[r2SCAN+rVV10] pristine (001) facet of β-phase Mo2N, surface Mo atom (bonded to 3 N; 2.2 Å below the surface's top heavy atom; one of 16 alike): shortest bond length Mo-N = 2.13 Å, longest bond length Mo-N = 2.18 Å